SevenNet-0 (machine-learned potential) predicts that Co2CdSi [P4/mmm] has an atomic volume of 13.0 Å^3/atom.

PBE gives Sr2Pd4As2SbP [P4mm] an atomic volume of 20.7 Å^3/atom.

PBE gives Zn3O2S [Imm2] an atomic volume of 14.5 Å^3/atom.

PBEsol predicts that ordered Al0.75Ga0.25Te [I-42m] has an atomic volume of 26.0 Å^3/atom.

SevenNet-0 (machine-learned potential) gives Mo2Fe [Fmmm] an atomic volume of 14.3 Å^3/atom.

LDA predicts that ZrSnO4 [Cmmm] has an atomic volume of 12.3 Å^3/atom.

PBEsol gives ordered Zr0.5Ti0.5O2 [P2/c] an atomic volume of 12.8 Å^3/atom.

PBE+D3(BJ) predicts that InGa3Se4 [Pm] has an atomic volume of 25.6 Å^3/atom.